Simulation summary

KRhF6, (11-20) slab, ca. 8 Å thick, outermost fluorine exchanged for bromine
functional: r2SCAN
CBM depth below vacuum: 5.76 eV

Sc2CoSiGe (space group C2/m), (010) surface, 7.9 Å film
functional: GAM
remark: doubtful: it includes the strain energy of another functional's geometry
surface energy σ: 2.13 J/m^2

anti-CdI2-type Ta2C, Sn(Ta), on 1 of 18 sublattice sites
functional: PBEsol
DOS within ~0.4 eV of E_F: 0.291 states/eV per atom

Rh3NiAl6 (space group P3m1), neutral Rh vacancy (site 2 of 3), 30-atom cell, from the pure elements
functional: LDA
remark: doubtful: it includes the strain energy of another functional's geometry
formation energy E_f: 2.38 eV

Pt3B2(10-10) surface (space group R-3c, No. 167), 3.4-Å-thick slab
functional: PBEsol
electron work function: 5.13 eV

LaScAgGa(110) surface (space group F-43m, No. 216), 7.6-Å-thick slab
functional: r2SCAN
electron work function: 3.32 eV

KTlPb2Br6 (space group R3, No. 146), Bi(Pb) (site 1 of 2), on 1 of 6 sublattice sites
functional: r2SCAN
cell spin magnetic moment: 1 μ_B
largest local magnetic moment (spin contribution): 0.403 μ_B

ScAl2N3 (space group Cm, No. 8)
functional: PBEsol
average volume per atom: 11.6 Å^3/atom

TiCrIrZn(110) surface (space group F-43m, No. 216), 4.3-Å-thick slab
functional: MACE-MPA-0 (machine-learned potential)
surface energy σ: 1.67 J/m^2

BiSb3TeS5 (space group Pm, No. 6)
functional: MS0
remark: doubtful: it includes the strain energy of another functional's geometry
heat of formation: -0.17 eV/atom

CuHgInTe3 (space group Cm, No. 8), neutral Cu(i), 36-atom supercell, referenced to the pure elements
functional: r2SCAN
remark: doubtful
formation energy E_f: 1.18 eV

Ag2In3(100) surface (space group P4/mbm, No. 127), 11.2-Å-thick slab
functional: HSE06
DOS within ~0.2 eV of E_F: 0.300 states/eV per atom

kagome-staircase Ni3V2O8, Pd(Ni) (site 1 of 2), on 1 of 6 sublattice sites
functional: r2SCAN
remark: doubtful: the run may have ended in a false, metastable or unconverged electronic or spin state
a-axis length: 5.815 Å
cell parameter along the b axis: 11.27 Å
lattice constant c: 8.508 Å
average bond length at the dopant site (6 nearest neighbors): 2.153 Å
atomic volume change ΔΩ/Ω_0: 1.784 %

Nb2Mn3Ge (space group R-3m, No. 166), neutral V(Mn), 24-atom host supercell
functional: mBEEF
DOS within ~0.4 eV of E_F: 0.912 states/eV per atom
spin polarization near the Fermi level: -7.99 %
largest local magnetic moment (spin contribution): 2.834 μ_B

SbGaSe2Te (space group Pm), sheet, 1 layer
functional: HSE06+D3
computed bandgap energy: 1.21 eV

MgZn3Se3Te(11-20) surface (space group R3m, No. 160), 8.2-Å-thick slab
functional: HISS+SOC
computed minimum vertical band gap: 3.045 eV

SnGeBi4Te8 (space group P2/m), sheet, 1 layer
functional: rVV10
hole conductivity effective mass (directional harmonic mean): 0.438 m₀

KBa2BiO (space group P2/m), S substituting for O, 1 in 6
functional: TM
computed widest band gap in the vicinity of the Fermi level: 0.285 eV
computed HOMO-LUMO gap: 0.285 eV

CaYSe2 (space group R-3m, No. 166)
functional: r2SCAN-L
DOS within ~0.4 eV of E_F: 0.386 states/eV per atom

AlB3PSbAs2 (space group Cm, No. 8)
functional: r2SCAN
D_calc: 4.542 g/cc
mean nearest-neighbour distance: 2.129 Å
a-axis length: 11.83 Å
cell parameter along the b axis: 7.097 Å
lattice constant c: 8.634 Å
conventional unit cell angle β: 133.1 deg

RuC2 (space group Pmmn)
functional: r2SCAN
DOS within ~0.4 eV of E_F: 0.559 states/eV per atom

Sr2Zn2Sb2O (space group P6_3/mmc, No. 194), neutral V(Sr) (6-fold site), 42-atom supercell, referenced to the pure elements
functional: r2SCAN
formation energy E_f: 4.15 eV

CsCaCO3F (space group P-62m, No. 189)
functional: HSE06
computed widest band gap in the vicinity of the Fermi level: 6.384 eV
computed HOMO-LUMO gap: 6.384 eV

Sc3CoZn2 (space group P4/mmm), (110) surface, 9.0 Å film
functional: HISS
remark: doubtful
electron work function: 3.77 eV